Simulation summary

## tetragonal LuOs₂Si₂ [I4/mmm]
r2SCAN results
volume per atom: 16 Å³/atom

## AgScSnS4 [Imma]
HSE06 results
computed E_g: 0.9 eV

## CsCl-type uranium monobismuthide
r2SCAN+rVV10 results
wavelength of the reflectance dip: 690 nm
R at the reflectance dip: 47 %

## tetragonal NH₄CrF₄ [P4₂/mbc]
HSE06 results
computed smallest direct band-gap energy E_g,dir: 5.13 eV